DFT results

At the HSE06 hybrid DFT level, a (10-10)-oriented hexagonal P2 Ru1 Sc6 surface (P-62m) (12.4 Å thick layer) shows a calculated E_gap of 0.00 eV.
According to HSE06 hybrid DFT, rhombohedral Ge1 Sc2 Se1 (R-3m) has a calculated E_gap of 0.00 eV.
At the DFT (PBEsol) level, the (010) surface of Si4C3Ge (Pmn21) (11.5 Å film) shows a calculated E_gap of 0.00 eV.
At the vdW-DF-cx level, a (101)-oriented tetragonal Ba5 Ca1 surface (P4/mmm) (13.7 Å thick layer) shows a calculated E_gap of 0.00 eV.